DFT results

A Cr atom (in C4CrO4; bonded to 4 C, and to 3 Ru of the surface) of reacted Cr(CO)6 (split into C4CrO4 (on Ru) and 2 × CO (on Ru)) on clean Ru(0001) surface (surface coverage 0.99 nm⁻²) was studied in PBEsol ΔSCF on r2SCAN+rVV10 geometries (remark: its lab check passed, but had no case like this; its calibration, in a metal, may not carry over; other products may be lower; less sure for a transition metal in a compound), where its Cr 2p3/2 binding energy (referenced to the Fermi level, calibrated to one measured line) equals 573.71 eV. A Cr atom (bonded to 6 C) of intact adsorbed Cr(CO)6 on bare Si(100) slab with p(2×2) dimer buckling (surface coverage 0.85 nm⁻²) was studied in HSE06 ΔSCF on r2SCAN+rVV10 geometries (remark: its lab check passed, but had no case like this; its calibration, in a metal, may not carry over; less sure, as electrons probably drifted into a level that the hole pulls down; less sure for a transition metal in a compound), where its Cr 2p3/2 binding energy (referenced to the vacuum level of the adsorbate-free surface, calibrated to one measured line) equals 580.25 eV.